DFT results

H-covered Ge(110), reaction GeCl4(g) + H* → GeCl3* + HCl(g) (exchange with a surface group; the two bonds swap partners) at a surface Ge atom, 1.36 nm² cell; rev-vdW-DF2//r²SCAN+rVV10 (remark: not checked against measurements); activation barrier (from the adsorbed state) 1.87 eV; transition-state energy (relative to the separated reactants) 1.58 eV; reverse barrier (from the adsorbed products) 2.11 eV; overall barrier (largest rise from any state to a later one, desorption included) 1.87 eV
α-cristobalite SiO2(101) with 4.9 single silanols per nm², reaction O-SiMe(NMe2)2* + H2O → O-SiMe(NMe2)(OH)* + HNMe2 (co-reactant's ligand exchange; following O-H* + SiMe(NMe2)3 → O-SiMe(NMe2)2* + HNMe2; the grafted Si is bonded to one O of the surface), 1.63 nm² cell; HSE06-D3(BJ)//r²SCAN+rVV10 with a ωB97M-V cluster correction (remark: r2SCAN+rVV10 missed its lab check on barriers; a higher saddle may lie on the way); activation barrier (from the adsorbed state) 0.94 eV; transition-state energy (relative to the separated reactants) 0.22 eV; reverse barrier (from an intermediate) 0.09 eV
β-Si3N4(0001) with respective NH2 and NH surface densities of 6.0 and 6.0 nm⁻², reaction N-GaEt2* + NH3 + NH3 → N-GaEt(NH2)* + C2H6 + NH3 (co-reactant's ligand exchange; following N-H* + GaEt3 → N-GaEt2* + C2H6; the grafted Ga is bonded to one N and one NH2 of the surface), 1.50 nm² cell; HSE06-D3(BJ)//r²SCAN+rVV10 with a ωB97M-V cluster correction (remark: r2SCAN+rVV10 missed its lab check on barriers); activation barrier (from the adsorbed state) 1.99 eV; transition-state energy (relative to the separated reactants) 1.22 eV; reverse barrier (from the adsorbed products) 1.96 eV